{"compound": "Cu₃AsSe₃S", "space_group": "#8", "system": "(201̄) face", "method": "DFT (r2SCAN)", "remark": "on the Cu2SeS side of (20−1), O next to Cu, H to S", "barrier to splitting adsorbed H2O in r2SCAN [eV]": 1.16, "barrier to splitting gaseous H2O in r2SCAN [eV]": 0.66, "energy of H2O's fragments side by side in r2SCAN [eV]": 0.64, "transition-state energy for splitting H2O in r2SCAN [eV]": 0.658}
{"compound": "InPt₂Sb", "space_group": "#187", "system": "(101̄0) face", "method": "DFT (r2SCAN)", "remark": "on the In side of (10−10), O next to In, H to Pt", "barrier to splitting adsorbed H2O in r2SCAN [eV]": 1.01, "barrier to splitting gaseous H2O in r2SCAN [eV]": 0.54, "energy of H2O's fragments side by side in r2SCAN [eV]": -0.06, "transition-state energy for splitting H2O in r2SCAN [eV]": 0.541}
{"compound": "InFe₃Ge₂", "space_group": "#191", "system": "(0001) face", "method": "DFT (r2SCAN)", "remark": "on the Fe3In side of (0001), O next to Fe and In, H to Fe", "barrier to splitting adsorbed H2O in r2SCAN [eV]": 0.69, "barrier to splitting gaseous H2O in r2SCAN [eV]": 0.38, "transition-state energy for splitting H2O in r2SCAN [eV]": 0.384}
{"compound": "Ga₃Ni₂Sr₃", "space_group": "#63", "system": "(010) face", "method": "DFT (r2SCAN)", "remark": "on (010), O next to Sr, H to Ni and Sr", "barrier to splitting adsorbed H2O in r2SCAN [eV]": 0.08, "transition-state energy for splitting H2O in r2SCAN [eV]": -0.868, "energy of H2O's fragments side by side in r2SCAN [eV]": -2.11}
{"compound": "ZrTa3B4", "space_group": "Pmm2", "system": "(001) surface", "method": "DFT (r2SCAN)", "remark": "on the Ta side of (001), O nearest to Ta, H to B", "barrier to splitting adsorbed H2O in r2SCAN [eV]": 0.13, "transition-state energy for splitting H2O in r2SCAN [eV]": -1.005}
{"compound": "CoFe₃Nb₂", "space_group": "#194", "system": "(101̄0) face", "method": "DFT (r2SCAN)", "remark": "on (10−10), O next to Nb, H to Fe and Nb", "barrier to splitting adsorbed H2O in r2SCAN [eV]": 0.33, "transition-state energy for splitting H2O in r2SCAN [eV]": -0.51}
{"compound": "Au9Sn", "space_group": "C2/m", "system": "(31-1) surface", "method": "DFT (r2SCAN)", "remark": "on (31−1), O next to Sn, H to Au", "barrier to splitting adsorbed H2O in r2SCAN [eV]": 1.17, "barrier to splitting gaseous H2O in r2SCAN [eV]": 0.92, "energy of H2O's fragments side by side in r2SCAN [eV]": 0.59, "transition-state energy for splitting H2O in r2SCAN [eV]": 0.915}
{"compound": "HfTi2N3", "space_group": "Immm", "system": "(103) surface", "method": "DFT (r2SCAN)", "remark": "on (103), O next to Hf, H to Hf and N", "barrier to splitting adsorbed H2O in r2SCAN [eV]": 0.18, "transition-state energy for splitting H2O in r2SCAN [eV]": -0.57}
{"compound": "La₃Te₂S", "space_group": "#164", "system": "(101̄2) face", "method": "DFT (r2SCAN)", "remark": "on (10−12), O next to La, H to S", "barrier to splitting adsorbed H2O in r2SCAN [eV]": 0.82, "barrier to splitting gaseous H2O in r2SCAN [eV]": 0.12, "energy of H2O's fragments side by side in r2SCAN [eV]": 0.11, "transition-state energy for splitting H2O in r2SCAN [eV]": 0.12}
{"compound": "Sn₆InTe₈", "space_group": "#148", "system": "(0001) face", "method": "DFT (r2SCAN)", "remark": "on (0001), O next to Sn, H to Te", "barrier to splitting adsorbed H2O in r2SCAN [eV]": 0.66, "barrier to splitting gaseous H2O in r2SCAN [eV]": 0.38, "energy of H2O's fragments side by side in r2SCAN [eV]": 0.36, "transition-state energy for splitting H2O in r2SCAN [eV]": 0.383}
{"compound": "IrHfCa", "space_group": "#129", "system": "(001) face", "method": "DFT (r2SCAN)", "remark": "on (001), O next to Ca, H to Ca and Ir", "barrier to splitting adsorbed H2O in r2SCAN [eV]": 0.01, "transition-state energy for splitting H2O in r2SCAN [eV]": -0.823}
{"compound": "TaZrC₂", "space_group": "#166", "system": "(101̄4) face", "method": "DFT (r2SCAN)", "remark": "on (10−14), O next to Zr, H to C and Zr", "barrier to splitting adsorbed H2O in r2SCAN [eV]": 0.36, "transition-state energy for splitting H2O in r2SCAN [eV]": -0.363}
{"compound": "V2AlN", "space_group": "P63/mmc", "system": "(0001) surface", "method": "DFT (r2SCAN)", "remark": "on the V side of (0001), next to V", "barrier to splitting adsorbed H2O in r2SCAN [eV]": 0.36, "transition-state energy for splitting H2O in r2SCAN [eV]": -0.382, "energy of H2O's fragments side by side in r2SCAN [eV]": -3.25}
{"compound": "InPtCa", "space_group": "#62", "system": "(210) face", "method": "DFT (r2SCAN)", "remark": "on (210), O next to Ca, H to Ca and Pt", "barrier to splitting adsorbed H2O in r2SCAN [eV]": 0.17, "transition-state energy for splitting H2O in r2SCAN [eV]": -0.677}
{"compound": "Ga₅CoY", "space_group": "#123", "system": "(001) face", "method": "DFT (r2SCAN)", "remark": "on the YGa side of (001), O next to Y, H to Ga and Y", "barrier to splitting adsorbed H2O in r2SCAN [eV]": 0.70, "energy of H2O's fragments side by side in r2SCAN [eV]": -1.04, "transition-state energy for splitting H2O in r2SCAN [eV]": -0.134}
{"compound": "Pt₃Si", "space_group": "#12", "system": "(110) face", "method": "DFT (r2SCAN)", "remark": "on (110), O next to Si, H to Pt", "barrier to splitting adsorbed H2O in r2SCAN [eV]": 0.58, "barrier to splitting gaseous H2O in r2SCAN [eV]": 0.12, "energy of H2O's fragments side by side in r2SCAN [eV]": -0.93, "transition-state energy for splitting H2O in r2SCAN [eV]": 0.115}
{"compound": "Bi₂In₂Cs₃", "space_group": "#71", "system": "(001) face", "method": "DFT (r2SCAN)", "remark": "on (001), O next to Cs, H to Bi and Cs", "barrier to splitting adsorbed H2O in r2SCAN [eV]": 1.01, "barrier to splitting gaseous H2O in r2SCAN [eV]": 0.44, "transition-state energy for splitting H2O in r2SCAN [eV]": 0.44}
{"compound": "SnZrTe", "space_group": "#129", "system": "(001) face", "method": "DFT (r2SCAN)", "remark": "on (001), O next to Zr, H to Te", "barrier to splitting adsorbed H2O in r2SCAN [eV]": 1.41, "barrier to splitting gaseous H2O in r2SCAN [eV]": 0.79, "energy of H2O's fragments side by side in r2SCAN [eV]": 0.49, "transition-state energy for splitting H2O in r2SCAN [eV]": 0.791}
{"compound": "Hf4NiSi", "space_group": "P4/mcc", "system": "(211) surface", "method": "DFT (r2SCAN)", "remark": "on (211), next to Hf", "barrier to splitting adsorbed H2O in r2SCAN [eV]": 0.10, "transition-state energy for splitting H2O in r2SCAN [eV]": -1.073}
{"compound": "Al₂Ni₅Fe", "space_group": "#55", "system": "(041) face", "method": "DFT (r2SCAN)", "remark": "on (041), O next to Al, H to Al and Ni", "barrier to splitting adsorbed H2O in r2SCAN [eV]": 0.52, "barrier to splitting gaseous H2O in r2SCAN [eV]": 0.00, "transition-state energy for splitting H2O in r2SCAN [eV]": 0.003}
{"compound": "PdNi₇Si₈", "space_group": "#2", "system": "(1̄11) face", "method": "DFT (r2SCAN)", "remark": "on (−111), O next to Si, H to Ni", "barrier to splitting adsorbed H2O in r2SCAN [eV]": 0.52, "energy of H2O's fragments side by side in r2SCAN [eV]": -1.42, "transition-state energy for splitting H2O in r2SCAN [eV]": -0.042}
{"compound": "SnNa₃Sb₃", "space_group": "#8", "system": "(001) face", "method": "DFT (r2SCAN)", "remark": "on the second side of (001), O next to Na, H to Na and Sb", "barrier to splitting adsorbed H2O in r2SCAN [eV]": 0.68, "transition-state energy for splitting H2O in r2SCAN [eV]": -0.026}
{"compound": "Sn₂La", "space_group": "#65", "system": "(010) face", "method": "DFT (r2SCAN)", "remark": "on (010), O next to La, H to La and Sn", "barrier to splitting adsorbed H2O in r2SCAN [eV]": 0.87, "barrier to splitting gaseous H2O in r2SCAN [eV]": 0.21, "transition-state energy for splitting H2O in r2SCAN [eV]": 0.207}
{"compound": "ε-Ti2N", "space_group": "P42/mnm", "system": "(210) surface", "method": "DFT (r2SCAN)", "remark": "on (210), next to Ti", "barrier to splitting adsorbed H2O in r2SCAN [eV]": 0.15, "transition-state energy for splitting H2O in r2SCAN [eV]": -1.193, "energy of H2O's fragments side by side in r2SCAN [eV]": -3.40}
{"compound": "Tl₃Dy", "space_group": "#221", "system": "(111) face", "method": "DFT (r2SCAN)", "remark": "on (111), O next to Dy, H to Dy and Tl", "barrier to splitting adsorbed H2O in r2SCAN [eV]": 0.81, "transition-state energy for splitting H2O in r2SCAN [eV]": -0.068}
{"compound": "Cu₈Li₃", "space_group": "#2", "system": "(11̄0) face", "method": "DFT (r2SCAN)", "remark": "on (1−10), O next to Li, H to Cu and Li", "barrier to splitting adsorbed H2O in r2SCAN [eV]": 0.36, "transition-state energy for splitting H2O in r2SCAN [eV]": -0.674}
{"compound": "rhombohedral Fe₇Th₂", "space_group": "#166", "system": "(0001) face", "method": "DFT (r2SCAN)", "remark": "on (0001), nearest to Fe", "barrier to splitting adsorbed H2O in r2SCAN [eV]": 0.20, "energy of H2O's fragments side by side in r2SCAN [eV]": -2.03, "transition-state energy for splitting H2O in r2SCAN [eV]": -0.508}
{"compound": "Sn₂MnLu", "space_group": "#11", "system": "(111̄) face", "method": "DFT (r2SCAN)", "remark": "on (11−1), O next to Lu, H to Lu and Mn", "barrier to splitting adsorbed H2O in r2SCAN [eV]": 0.53, "transition-state energy for splitting H2O in r2SCAN [eV]": -0.422}
{"compound": "Ni₅GeSi", "space_group": "#123", "system": "(113) face", "method": "DFT (r2SCAN)", "remark": "on (113), next to Ni", "barrier to splitting adsorbed H2O in r2SCAN [eV]": 0.84, "barrier to splitting gaseous H2O in r2SCAN [eV]": 0.10, "energy of H2O's fragments side by side in r2SCAN [eV]": -0.69, "transition-state energy for splitting H2O in r2SCAN [eV]": 0.096}
{"compound": "Zr₄CN₃", "space_group": "#166", "system": "(011̄8) face", "method": "DFT (r2SCAN)", "remark": "on (01−18), O next to Zr, H to C and Zr", "barrier to splitting adsorbed H2O in r2SCAN [eV]": 0.21, "transition-state energy for splitting H2O in r2SCAN [eV]": -0.53}
{"compound": "FeTiB₃", "space_group": "#63", "system": "(010) face", "method": "DFT (r2SCAN)", "remark": "on (010), O next to Fe, H to B and Fe", "barrier to splitting adsorbed H2O in r2SCAN [eV]": 0.84, "barrier to splitting gaseous H2O in r2SCAN [eV]": 0.19, "energy of H2O's fragments side by side in r2SCAN [eV]": -0.44, "transition-state energy for splitting H2O in r2SCAN [eV]": 0.192}
{"compound": "ScZrN2", "space_group": "P4/mmm", "system": "(110) surface", "method": "DFT (r2SCAN)", "remark": "on (110), O next to Zr, H to N and Zr", "barrier to splitting adsorbed H2O in r2SCAN [eV]": 0.12, "transition-state energy for splitting H2O in r2SCAN [eV]": -0.517}